FePt2Pd2Ni3 (space group #10) was studied in HISS, where its magnetic moment per atom equals 1.0 μ_B/atom.

Zr on the Ti site in ferric titanate (space group #15) (1 out of 4) was studied in TM, where its net spin magnetisation per cell equals 0.002 Bohr magnetons and its largest single-site spin moment (m_max) equals 3.782 Bohr magnetons.

Within HSE06, the (100) surface of YNi4Sn6 (space group I-42m) (10.1 Å film) is found to have a work function Φ of 4.4 eV.

Within TM, the neutral Zn vacancy (site 1 of 2) in ordered Mg0.25Zn0.75O (space group #139) (40-atom simulation cell, with respect to the elemental phases) (remark: doubtful: it includes the strain energy of another functional's geometry) is found to have a formation enthalpy of 3.9 eV.

Within HSE06, the (010) surface of NbTi5C6 (space group #12) (9.2 Å thick layer) is found to have a work function Φ of 3.6 eV.

Within r2SCAN, CaHfS3 (space group Pnma) is found to have a mean atomic volume of 22 A^3/atom.

Within PBEsol+D3, the (001) surface of RbHgSbSe3 (space group #14) (12.6 Å thick layer) (remark: doubtful: it includes the strain energy of another functional's geometry) is found to have a surface energy per unit area of 0.6 J m⁻².

Ni3Te2Se4 (space group #12) was studied in PBEsol, where its N(E) within ~0.2 eV of E_F equals 0.545 states/eV per atom, its Voigt–Reuss–Hill shear modulus equals 42.83 GPa, its Hill Young's modulus E_H equals 112.2 GPa, its Poisson's ratio from the Hill-averaged bulk and shear moduli equals 0.309, its longitudinal sound velocity v_l (polycrystalline) equals 4.574 km s⁻¹ and its polycrystalline transverse sound velocity equals 2.402 km s⁻¹.